{"compound": "a-InGaZnO4 (cooling rate 3 K/ps)", "system": "Zn atom (neighbours O at 1.95, 2.03, 2.04, 2.09 and 2.30 Å; nearest metal Zn at 2.76 Å; 5.06 Å from the defect) at an O vacancy holding one H (charge 0; as H on metal; the missing O was bonded to 1 In, 1 Ga and 1 Zn; nearest metals Ga at 2.0 Å, In at 2.0 Å, Zn at 2.1 Å, Zn at 2.8 Å and Ga at 3.0 Å)", "method": "DFT (r2SCAN)", "remark": "a learned potential made the glass; it may ionize in a larger cell; this form is never the stable one in HSE06", "net s spin on the atom (in its PAW sphere) [electrons]": 0.007, "net p spin on the atom (in its PAW sphere) [electrons]": 0.004, "net d spin on the atom (in its PAW sphere) [electrons]": 0.001}
{"compound": "amorphous In-Ga-Zn oxide (In:Ga:Zn = 1:3:6)", "system": "Zn atom (neighbours O at 1.89, 1.95, 1.97 and 1.99 Å; nearest metal In at 2.88 Å; 6.0 Å from the defect) at an O vacancy holding one H (charge 0; as H on metal; the missing O was bonded to 1 Ga and 3 Zn; nearest metals Zn at 1.5 Å, Ga at 2.1 Å, Zn at 2.6 Å, Zn at 3.1 Å and Ga at 3.2 Å)", "method": "HSE06 on r2SCAN geometries", "remark": "a learned potential made the glass; this form is never the stable one in HSE06", "net s spin on the atom (in its PAW sphere) [electrons]": 0.002, "net p spin on the atom (in its PAW sphere) [electrons]": 0.003, "net d spin on the atom (in its PAW sphere) [electrons]": 0.001}
{"compound": "amorphous indium zinc oxide with an atomic In:Zn ratio of 1:3", "system": "Zn atom (neighbours O at 1.95, 1.98 and 2.01 Å; H at 1.78 and 1.86 Å; nearest metal Zn at 2.94 Å; 1.78 Å from the defect) at an O vacancy holding two H (charge +1; as two H on metals; the missing O was bonded to 1 In and 3 Zn; nearest metals Zn at 1.9 Å, Zn at 2.1 Å, Zn at 2.2 Å, In at 2.4 Å and Zn at 3.0 Å)", "method": "DFT (r2SCAN)", "remark": "a learned potential made the glass; the structure isn't a minimum in HSE06; this form is never the stable one in HSE06", "net s spin on the atom (in its PAW sphere) [electrons]": -0.007, "net p spin on the atom (in its PAW sphere) [electrons]": -0.007, "net d spin on the atom (in its PAW sphere) [electrons]": 0.063}
{"compound": "a-InGaZnO (In:Ga:Zn = 1:3:2)", "system": "O atom (neighbours Ga at 1.78 Å (which has 3 O), Zn at 1.96 Å (5 O), Zn at 2.03 Å (4 O); 3.0 Å from the defect) at an O vacancy (charge +1; the missing O was bonded to 1 In and 3 Ga; nearest metals Ga at 1.6 Å, Ga at 1.8 Å, Ga at 2.3 Å, In at 2.4 Å and Ga at 3.2 Å)", "method": "DFT (r2SCAN)", "remark": "a learned potential made the glass; this form is never the stable one in HSE06", "net s spin on the atom (in its PAW sphere) [electrons]": 0.004, "net p spin on the atom (in its PAW sphere) [electrons]": 0.095}
{"compound": "amorphous In-Ga-Zn oxide (In:Ga:Zn = 2:1:3)", "system": "O atom (neighbours Ga at 1.86 Å (which has 3 O), In at 2.14 Å (5 O), In at 2.16 Å (6 O); 2.9 Å from the defect) at an O vacancy (charge +1; the missing O was bonded to 1 In, 1 Ga and 2 Zn; nearest metals Ga at 1.8 Å, Zn at 2.2 Å, Zn at 2.3 Å, In at 2.5 Å and Zn at 3.5 Å)", "method": "DFT (r2SCAN)", "remark": "a learned potential made the glass; this form is never the stable one in HSE06", "net s spin on the atom (in its PAW sphere) [electrons]": 0.004, "net p spin on the atom (in its PAW sphere) [electrons]": 0.040}
{"compound": "a-InGaZnO (In:Ga:Zn = 3:2:1)", "system": "In atom (neighbours O at 2.07, 2.13, 2.26 and 2.29 Å; nearest metal Zn at 2.93 Å; 1.61 Å from the defect) with the most spin in its sphere at an O vacancy (charge +1; the missing O was bonded to 3 In and 1 Ga; nearest metals In at 1.6 Å, Ga at 2.0 Å, In at 2.5 Å, In at 2.7 Å and Zn at 3.3 Å)", "method": "LAK on r2SCAN geometries", "remark": "a learned potential made the glass; it may ionize in a larger cell; this form is never the stable one in HSE06", "net s spin on the atom (in its PAW sphere) [electrons]": 0.102, "net p spin on the atom (in its PAW sphere) [electrons]": 0.028, "net d spin on the atom (in its PAW sphere) [electrons]": -0.002}
{"compound": "non-crystalline In2O3", "system": "O atom (neighbours In at 2.11 Å (which has 5 O), In at 2.19 Å (6 O), In at 2.31 Å (6 O), In at 2.37 Å (4 O); 3.1 Å from the defect) at an O vacancy (charge +1; the missing O was bonded to 4 In; nearest metals In at 2.0 Å, In at 2.3 Å, In at 2.4 Å, In at 2.8 Å and In at 4.0 Å)", "method": "LAK on r2SCAN geometries", "remark": "a learned potential made the glass; it may ionize in a larger cell; this form is never the stable one in HSE06", "net s spin on the atom (in its PAW sphere) [electrons]": 0.008, "net p spin on the atom (in its PAW sphere) [electrons]": 0.081}
{"compound": "a-InGaZnO (In:Ga:Zn = 3:1:1)", "system": "O atom (neighbours Ga at 1.85 Å (which has 5 O), Zn at 2.06 Å (5 O), In at 2.11 Å (4 O), In at 2.20 Å (6 O); 3.52 Å from the defect) at an O vacancy holding one H (charge 0; as H on metal; the missing O was bonded to 3 In; nearest metals In at 2.0 Å, In at 2.1 Å, In at 2.1 Å, Ga at 3.5 Å and In at 3.8 Å)", "method": "DFT (r2SCAN)", "remark": "a learned potential made the glass; it may ionize in a larger cell; this form is never the stable one in HSE06", "net s spin on the atom (in its PAW sphere) [electrons]": 0.011, "net p spin on the atom (in its PAW sphere) [electrons]": 0.076}
{"compound": "amorphous In-Zn oxide (In:Zn = 1:2)", "system": "In atom (neighbours O at 2.03, 2.13, 2.17, 2.22 and 2.35 Å; nearest metal Zn at 2.85 Å; 4.92 Å from the defect) at an O vacancy (charge +1; the missing O was bonded to 2 In and 2 Zn; nearest metals In at 2.0 Å, Zn at 2.1 Å, In at 2.2 Å, Zn at 2.9 Å and Zn at 3.5 Å)", "method": "LAK on r2SCAN geometries", "remark": "a learned potential made the glass; it may ionize in a larger cell; this form is never the stable one in HSE06", "net s spin on the atom (in its PAW sphere) [electrons]": 0.003, "net p spin on the atom (in its PAW sphere) [electrons]": 0.001, "net d spin on the atom (in its PAW sphere) [electrons]": 0.001}
{"compound": "amorphous Ga-Zn oxide (Ga:Zn = 1:1)", "system": "Ga atom (neighbours O at 1.81, 1.84, 1.84 and 1.85 Å; nearest metal Ga at 2.97 Å; 3.82 Å from the defect) at an O vacancy (charge +1; the missing O was bonded to 2 Ga and 1 Zn; nearest metals Ga at 1.8 Å, Ga at 1.9 Å, Zn at 2.6 Å, Ga at 3.5 Å and Ga at 3.8 Å)", "method": "LAK on r2SCAN geometries", "remark": "a learned potential made the glass; this form is never the stable one in HSE06", "net s spin on the atom (in its PAW sphere) [electrons]": -0.001, "net p spin on the atom (in its PAW sphere) [electrons]": -0.002, "net d spin on the atom (in its PAW sphere) [electrons]": 0.002}
{"compound": "amorphous indium gallium oxide with an atomic In:Ga ratio of 1:5", "system": "H atom (neighbours Ga at 1.66 Å (which has 3 O), Ga at 1.71 Å (4 O); nearest O at 2.46 and 2.63 Å) at an O vacancy holding one H (charge 0; as H on metal; the missing O was bonded to 3 Ga; nearest metals Ga at 1.8 Å, Ga at 1.9 Å, Ga at 2.2 Å, Ga at 3.3 Å and In at 3.9 Å)", "method": "LAK on r2SCAN geometries", "remark": "a learned potential made the glass; the structure isn't a minimum in HSE06; this form is never the stable one in HSE06", "net s spin on the atom (in its PAW sphere) [electrons]": 0.003}
{"compound": "a-InGaZnO (In:Ga:Zn = 5:1:3)", "system": "In atom (neighbours O at 2.07, 2.09, 2.12, 2.17 and 2.35 Å; nearest metal Zn at 2.95 Å; 4.14 Å from the defect) at an O vacancy (charge +1; the missing O was bonded to 4 In; nearest metals In at 1.9 Å, In at 2.1 Å, In at 2.1 Å, In at 2.5 Å and Zn at 3.2 Å)", "method": "DFT (r2SCAN)", "remark": "a learned potential made the glass; the structure isn't a minimum in HSE06; it may ionize in a larger cell; this form is never the stable one in HSE06", "net s spin on the atom (in its PAW sphere) [electrons]": 0.003, "net p spin on the atom (in its PAW sphere) [electrons]": 0.002, "net d spin on the atom (in its PAW sphere) [electrons]": 0.001}
{"compound": "amorphous indium zinc oxide with an atomic In:Zn ratio of 1:5", "system": "O atom (neighbours Zn at 1.89 Å (which has 4 O), Zn at 2.03 Å (4 O), Zn at 2.10 Å (5 O), Zn at 2.10 Å (4 O); 2.77 Å from the defect) at interstitial H (charge 0; as H on metal; nearest metals Zn at 1.7 Å, Zn at 1.7 Å, Zn at 2.5 Å, Zn at 2.9 Å and Zn at 3.0 Å)", "method": "LAK on r2SCAN geometries", "remark": "a learned potential made the glass; the structure isn't a minimum in HSE06; this form is never the stable one in HSE06", "net s spin on the atom (in its PAW sphere) [electrons]": 0.004, "net p spin on the atom (in its PAW sphere) [electrons]": 0.144}
{"compound": "amorphous Ga-Zn oxide (Ga:Zn = 1:5)", "system": "Zn atom (neighbours O at 1.96, 2.03 and 2.06 Å; nearest metal Zn at 2.55 Å; 4.14 Å from the defect) at an O vacancy holding one H (charge 0; as H on metal; the missing O was bonded to 1 Ga and 2 Zn; nearest metals Ga at 1.6 Å, Zn at 2.1 Å, Zn at 2.9 Å, Zn at 3.1 Å and Zn at 3.5 Å)", "method": "LAK on r2SCAN geometries", "remark": "a learned potential made the glass; this form is never the stable one in HSE06", "net s spin on the atom (in its PAW sphere) [electrons]": 0.058, "net p spin on the atom (in its PAW sphere) [electrons]": 0.055, "net d spin on the atom (in its PAW sphere) [electrons]": 0.011}
{"compound": "amorphous In-Ga-Zn oxide (In:Ga:Zn = 1:1:4)", "system": "In atom (neighbours O at 2.11, 2.18, 2.21, 2.21, 2.22 and 2.53 Å; nearest metal Zn at 2.91 Å; 3.64 Å from the defect) at an O vacancy holding one H (charge 0; as H on metal; the missing O was bonded to 2 In and 2 Zn; nearest metals In at 1.9 Å, In at 2.2 Å, Zn at 2.3 Å, Zn at 2.5 Å and In at 3.5 Å)", "method": "LAK on r2SCAN geometries", "remark": "a learned potential made the glass; it may ionize in a larger cell; this form is never the stable one in HSE06", "net s spin on the atom (in its PAW sphere) [electrons]": 0.001, "net p spin on the atom (in its PAW sphere) [electrons]": 0.001, "net d spin on the atom (in its PAW sphere) [electrons]": 0.000}
{"compound": "amorphous In-Ga-Zn oxide (In:Ga:Zn = 1:1:2)", "system": "In atom (neighbours O at 2.05, 2.12, 2.16, 2.24, 2.25 and 2.33 Å; nearest metal Zn at 3.01 Å; 4.72 Å from the defect) at an O vacancy holding two H (charge +1; as H2; the missing O was bonded to 2 In and 2 Zn; nearest metals In at 2.1 Å, Zn at 2.3 Å, In at 2.6 Å, Zn at 3.0 Å and Ga at 3.4 Å)", "method": "HSE06 on r2SCAN geometries", "remark": "a learned potential made the glass; it may ionize in a larger cell; this form is never the stable one in HSE06", "net s spin on the atom (in its PAW sphere) [electrons]": 0.006, "net p spin on the atom (in its PAW sphere) [electrons]": 0.002, "net d spin on the atom (in its PAW sphere) [electrons]": 0.001}
{"compound": "amorphous In-Ga-Zn oxide (In:Ga:Zn = 2:3:1)", "system": "In atom (neighbours O at 2.13, 2.13, 2.14, 2.17 and 2.19 Å; nearest metal In at 3.22 Å; 4.53 Å from the defect) at an O vacancy (charge +1; the missing O was bonded to 2 Ga and 1 Zn; nearest metals Ga at 1.8 Å, Zn at 2.0 Å, In at 2.5 Å, Ga at 3.0 Å and Zn at 3.2 Å)", "method": "LAK on r2SCAN geometries", "remark": "a learned potential made the glass; it may ionize in a larger cell; this form is never the stable one in HSE06", "net s spin on the atom (in its PAW sphere) [electrons]": 0.005, "net p spin on the atom (in its PAW sphere) [electrons]": 0.002, "net d spin on the atom (in its PAW sphere) [electrons]": 0.001}
{"compound": "amorphous In-Ga-Zn oxide (In:Ga:Zn = 2:1:2)", "system": "In atom (neighbours O at 2.15, 2.15, 2.15, 2.16 and 2.17 Å; nearest metal Zn at 2.94 Å; 4.52 Å from the defect) at an O vacancy holding one H (charge 0; as H on metal; the missing O was bonded to 2 In and 1 Zn; nearest metals Zn at 1.8 Å, In at 2.1 Å, In at 2.4 Å, Zn at 2.9 Å and Ga at 3.6 Å)", "method": "HSE06 on r2SCAN geometries", "remark": "a learned potential made the glass; this form is never the stable one in HSE06", "net s spin on the atom (in its PAW sphere) [electrons]": 0.002, "net p spin on the atom (in its PAW sphere) [electrons]": 0.000, "net d spin on the atom (in its PAW sphere) [electrons]": 0.001}
{"compound": "a-InGaZnO (In:Ga:Zn = 5:1:6)", "system": "In atom (neighbours O at 2.11, 2.16, 2.18, 2.23, 2.31 and 2.36 Å; nearest metal Zn at 2.95 Å; 4.38 Å from the defect) at an O vacancy (charge +1; the missing O was bonded to 1 In, 1 Ga and 1 Zn; nearest metals Ga at 1.8 Å, Zn at 2.1 Å, In at 2.4 Å, Zn at 3.3 Å and Zn at 3.8 Å)", "method": "HSE06 on r2SCAN geometries", "remark": "a learned potential made the glass; it may ionize in a larger cell; this form is never the stable one in HSE06", "net s spin on the atom (in its PAW sphere) [electrons]": 0.002, "net p spin on the atom (in its PAW sphere) [electrons]": 0.001, "net d spin on the atom (in its PAW sphere) [electrons]": 0.000}
{"compound": "amorphous indium gallium oxide with an atomic In:Ga ratio of 3:1", "system": "O atom (neighbours Ga at 1.88 Å (which has 4 O), Ga at 1.88 Å (3 O), In at 2.13 Å (6 O); 2.85 Å from the defect) at an O vacancy (charge +1; the missing O was bonded to 2 In and 1 Ga; nearest metals Ga at 1.8 Å, In at 2.1 Å, In at 2.7 Å, In at 2.9 Å and In at 3.7 Å)", "method": "DFT (r2SCAN)", "remark": "a learned potential made the glass; this form is never the stable one in HSE06", "net s spin on the atom (in its PAW sphere) [electrons]": 0.007, "net p spin on the atom (in its PAW sphere) [electrons]": 0.062}
{"compound": "amorphous indium gallium oxide with an atomic In:Ga ratio of 1:1", "system": "O atom (neighbours Ga at 1.84 Å (which has 4 O), Ga at 1.90 Å (5 O), In at 2.19 Å (4 O); 3.21 Å from the defect) at an O vacancy holding one H (charge 0; as H on metal; the missing O was bonded to 3 In; nearest metals In at 1.9 Å, In at 2.1 Å, Ga at 3.2 Å, In at 3.3 Å and In at 3.5 Å)", "method": "DFT (r2SCAN)", "remark": "a learned potential made the glass; it may ionize in a larger cell; this form is never the stable one in HSE06", "net s spin on the atom (in its PAW sphere) [electrons]": 0.011, "net p spin on the atom (in its PAW sphere) [electrons]": 0.064}
{"compound": "a-InGaZnO (In:Ga:Zn = 1:4:1)", "system": "Zn atom (neighbours O at 1.89, 1.95, 2.07, 2.21 and 2.43 Å; H at 2.04 Å; nearest metal Ga at 2.81 Å; 2.04 Å from the defect) at interstitial H (charge 0; as H on metal; nearest metals Zn at 2.0 Å, Ga at 2.1 Å, Ga at 2.6 Å, Ga at 2.9 Å and Ga at 3.2 Å)", "method": "LAK on r2SCAN geometries", "remark": "a learned potential made the glass; this form is never the stable one in HSE06", "net s spin on the atom (in its PAW sphere) [electrons]": -0.007, "net p spin on the atom (in its PAW sphere) [electrons]": 0.003, "net d spin on the atom (in its PAW sphere) [electrons]": 0.038}
{"compound": "amorphous Ga-Zn oxide (Ga:Zn = 1:2)", "system": "Zn atom (neighbours O at 1.89, 1.96 and 2.03 Å; nearest metal Zn at 2.86 Å; 1.92 Å from the defect) at an O vacancy (charge +1; the missing O was bonded to 1 Ga and 3 Zn; nearest metals Zn at 1.6 Å, Zn at 1.9 Å, Zn at 2.2 Å, Ga at 3.2 Å and Zn at 3.2 Å)", "method": "DFT (r2SCAN)", "remark": "a learned potential made the glass; this form is never the stable one in HSE06", "net s spin on the atom (in its PAW sphere) [electrons]": 0.033, "net p spin on the atom (in its PAW sphere) [electrons]": 0.039, "net d spin on the atom (in its PAW sphere) [electrons]": 0.013}
{"compound": "amorphous indium gallium oxide with an atomic In:Ga ratio of 1:2", "system": "O atom (neighbours Ga at 1.82 Å (which has 3 O), Ga at 1.90 Å (6 O), In at 2.16 Å (6 O); 3.12 Å from the defect) at an O vacancy (charge +1; the missing O was bonded to 2 In and 2 Ga; nearest metals Ga at 1.7 Å, In at 2.0 Å, In at 2.4 Å, Ga at 2.5 Å and Ga at 3.4 Å)", "method": "LAK on r2SCAN geometries", "remark": "a learned potential made the glass; this form is never the stable one in HSE06", "net s spin on the atom (in its PAW sphere) [electrons]": 0.003, "net p spin on the atom (in its PAW sphere) [electrons]": 0.047}